Calculated properties

Crystal & Symmetry & Method & Remark & ΔE$_{f}$ [eV per atom] \\
\hline
Hg$_{2}$ZnTe$_{3}$ & P$\bar{3}$m1 & rSCAN & doubtful: it includes the strain energy of another functional's geometry & -0.11 \\
CoCu$_{2}$Sn$_{4}$ & C2/m & PET-OMat-S (machine-learned potential) & - & -0.04 \\